Computed values

GeSc2Te4 in R-3m
functional: LDA
calculated band gap: 0.45 eV

fluorite-type nickel disilicide, ε_biax = +2% in the (001) plane
functional: BLYP
calculated band gap: 0.00 eV

MoSSe, two-dimensional crystal
functional: HSE06@PBE
calculated band gap: 2.26 eV

AlGaSb2 in P-4m2
functional: r2SCAN+D4
calculated band gap: 0.75 eV

Sn2Si4C3Ge3 in P3m1
functional: PBE+SOC
calculated band gap: 0.00 eV

Sn3S5Se in P3m1, at 0.5 gigapascals
functional: PBE+D3(BJ)
calculated band gap: 0.77 eV

NiAs2O6 in P-31m, ε_biax = +2% in the (0001) plane
functional: PW91
calculated band gap: 0.96 eV

c-zirconia
functional: PBE0
calculated band gap: 5.74 eV
lab value: band gap = 5.8 eV (cubic fluorite, indirect)

Hf2Zr3S10, two-dimensional crystal, in-plane strain: +1.2%, biaxial
functional: HSE06@PBE
calculated band gap: 2.36 eV

Ti3CoSi8 in Pm-3m, on the lattice of CoNi3Si8
functional: r²SCAN
calculated band gap: 0.00 eV

SrZnOTe in Cmcm
functional: HSEsol
calculated band gap: 1.24 eV

cubic strontium stannate, at 5 gigapascals
functional: GW (G0W0@PBE)
calculated band gap: 3.07 eV
lab value: SrSnO3 (orthorhombic perovskite, Pnma) at ambient pressure: band gap = 4.27 eV (indirect)

Mg2CdZnO4 in Pm
functional: HSE06
calculated band gap: 2.71 eV

LuGa3O6 in Cm
functional: HSE06@PBE
calculated band gap: 4.07 eV

Hf3ZrSe8, two-dimensional crystal, uniaxial strain of +6% parallel to the shortest primitive vector, no Poisson relaxation
functional: PBEsol
calculated band gap: 0.58 eV

alpha-cesium lead iodide in Pm-3m
functional: PBE0@PBE
remark: doubtful: the k-mesh, or the interpolation on it, may be too coarse
calculated band gap: 2.47 eV

GaScAl2O6 in Pmma, Pmma order with 33% unlike pairs
functional: r²SCAN
calculated band gap: 3.22 eV

1T-HfSe2 in P-3m1
functional: HSE06
calculated band gap: 0.91 eV
lab value: band gap = 1.13 eV (CdI2 type, indirect, optical absorption)

Ti2CuAl in P4/mmm
functional: PBE
calculated band gap: 0.00 eV

Ge2TeSe, two-dimensional crystal, uniaxial ε = -1% along the shortest lattice translation
functional: HSE06@PBE
calculated band gap: 1.09 eV

ScGe2SbS5 in P3m1
functional: PBE0
calculated band gap: 1.80 eV

cubic perovskite barium titanate, ε_biax = +2.4% in the (001) plane
functional: GW (G0W0@PBE)
calculated band gap: 2.80 eV
lab value: unstrained BaTiO3 (Pm-3m): band gap = 3.41 eV (thermal gap from high-temperature equilibrium conductivity (above 600 C), conductivity minimum vs PO2)

Ga2AlAs3 in P3m1
functional: GW (G0W0@LDA)
calculated band gap: 1.45 eV

CsAgO in I4/mmm, initial structure: I-4m2
functional: LDA
calculated band gap: 1.42 eV